Computed values

We ran r2SCAN on the lithium silver fluoride LiAg2F6 (Pc) and found that its net magnetic moment is 0.00 μB/atom.